{"formula": "Si", "sg": "Fd-3m", "case": "ordered alloy with Ge on 1 of 32 Si sites, neutral Si31Ge cell of symmetry I-43m, in shear on (111) along [11-2], other stresses relaxed", "xc": "RPBE", "true shear stress (at 1.4% shear strain) [GPa]": 0.75, "true shear stress (at 3.5% shear strain) [GPa]": 1.82, "true shear stress (at 7% shear strain) [GPa]": 3.46, "true shear stress (at 10.5% shear strain) [GPa]": 4.83, "true shear stress (at 14% shear strain) [GPa]": 5.89, "true shear stress (at 17.5% shear strain) [GPa]": 6.66}